Calculations on Hf2ZrTiN4 in Cm with PET-OMAD-S (machine-learned potential) yield a mean atomic volume of 11.0 Å^3/atom.
With GGA-PBEsol, we obtain for GeS<sub>2</sub>SiZr<sub>2</sub> in P-4m2 (ε<sub>biax</sub> = +1.6% in the (001) plane) a lowest q = 0 optical phonon frequency ν<sub>opt</sub> (minus sign if imaginary) of 121.4 cm-1.
With optB86b-vdW, we obtain for GeS<sub>7</sub>Sb<sub>3</sub>Sc in P3m1 (remark: doubtful: it includes the strain energy of another functional's geometry) a heat of formation of -0.71 eV atom⁻¹.
Calculations on ScAlN2 in C2/m (-1% uniaxial strain along [001]) with GGA-PBEsol (remark: without LO-TO splitting) yield a top zone-centre optical mode of 718 cm-1.
With GGA-PBE, we obtain for K<sub>6</sub>Te<sub>4</sub>Zn in P6<sub>3</sub>mc (ε<sub>biax</sub> = -2% in the (0001) plane) a mean atomic volume of 39.5 Å^3/atom.
Calculations on GeSi<sub>2</sub>W<sub>5</sub> in Ima2 (ε<sub>biax</sub> = +1.2% in the (100) plane) with GGA-PBEsol yield a strain energy per atom of 6.626 meV atom⁻¹ and a ⟨σ<sub>∥</sub>⟩ (tension positive) of 6.270 GPa.
Calculations on Ge<sub>4</sub>Ni<sub>3</sub>Ru in Pm with SevenNet-0 (machine-learned potential) (remark: doubtful: it relaxed to a cell whose proportions differ from the given one's by over 8%) yield a bulk elastic modulus of 134 GPa.
With DFT-LDA, we obtain for Al<sub>5</sub>BN<sub>5</sub>P in P3m1 (+1.6% [0001] uniaxial strain) an average lateral strain of -0.276 %.
With AM05, we obtain for N<sub>2</sub>WZr in P-6 (ε<sub>biax</sub> = -1% in the (10-10) plane) a DOS near E<sub>F</sub> (about ±0.4 eV) of 0.152 states/eV per atom, a strain energy per atom of 4.259 meV atom⁻¹ and a ⟨σ<sub>∥</sub>⟩ (tension positive) of -6.029 GPa.
With HSE06@PBE, we obtain for HfO<sub>4</sub>Sn in Cmmm (under uniaxial strain of +2.4% in the [100] direction, other dimensions fixed) a calculated smallest valence-to-conduction band gap at the same k-point of 3.926 eV.
Calculations on KNO3 phase IV in Pnma (+3% biaxial strain in the (001) plane) with GGA-PBE yield a calculated smallest valence-to-conduction band gap at the same k-point of 3.017 eV.
Calculations on AgBrPSc in R3m with GGA-PBE yield a heat of formation of -0.95 eV atom⁻¹.